Simulation summary

Task: estimate the RPBE at r2SCAN's lattice result for B on Si's site next to a vacancy of C in 4H-SiC [P63mc] (4H polytype, charge 0, Cs symmetry).
Answer: mean distance from B to 3 C neighbours (for the defect's B) 1.633 Å